- substitutional S at a site 4.5 Å below the Ti(0001) surface: rev-vdW-DF2 (remark: magnetic, but relaxed without spin) Δz of S from the topmost clean-surface atoms (positive outward) -4.55 Å, off-site displacement of S 0.35 Å, S–Ti NN distance 2.56 Å, atoms-in-molecules (AIM) charge of sulfur -1.57 e, maximum relaxation distance of any host atom 0.62 Å
- S in place of one Si atom in the top plane of the Co/Si-terminated CoSi2(110) surface: rev-vdW-DF2 Δz of S from the topmost clean-surface atoms (positive outward) 0.26 Å, off-site displacement of S 0.40 Å, S–Co NN distance 2.33 Å, S–Si NN distance 2.43 Å, atoms-in-molecules (AIM) charge of sulfur -0.68 e, maximum relaxation distance of any host atom 0.17 Å
- single S-for-Ni substitution 3.3 Å under the mixed Ni–Si termination of NiSi(010), shortest axis b, longest axis c: rev-vdW-DF2 Δz of S from the topmost clean-surface atoms (positive outward) -3.16 Å, off-site displacement of S 0.69 Å, S–Ni NN distance 2.21 Å, S–Si NN distance 2.24 Å, atoms-in-molecules (AIM) charge of sulfur -1.29 e, maximum relaxation distance of any host atom 0.42 Å